Simulation summary

DFT (r2SCAN) run on Ba₂In₂Bi₂P in C2/m finished: cell parameter a = 13.15 angstrom, lattice parameter b = 4.387 angstrom, c-axis lattice parameter = 8.657 angstrom, crystallographic density D_x = 6.763 g/cm3, average nearest-neighbor distance ⟨d_NN⟩ = 2.927 angstrom, β angle of the conventional unit cell = 110.4 deg
DFT (r2SCAN) run on Pt6Cu5 in P1, Co substituting for Cu (site 4 of 5), 1 in 15 finished: cell parameter a = 4.677 angstrom, lattice parameter b = 5.994 angstrom, c-axis lattice parameter = 6.014 angstrom, average distance from the impurity site to the 12 nearest atoms = 2.677 angstrom, lattice volume change on a per-atom basis = 0.118 %